* B substituting for Si at the (114)[1-10] symmetric tilt grain boundary in C11b WSi2, one solute atom per 0.82 nm²: RPBE (remark: not checked against measurements) Rice-Wang strengthening energy per solute atom (positive = strengthening, negative = embrittling), solute left at its as-cleaved site 0.47 eV
* interstitial F at the tetragonal WSi2(110)/Ti-terminated TiN(111) interface, interfacial solute density of one atom per 0.71 nm², 4:9 surface cells in coincidence at 0.2°, TiN side strained by 1.2% and 0.4%: RPBE (remark: the same calculation in r2SCAN missed its lab check; an idealized interface, with no sites tried inside the TiN; the conductor would break within itself first) free-surface minus interface segregation energy per solute atom (Rice-Wang, negative = embrittling), with the solute on the TiN fracture surface -4.04 eV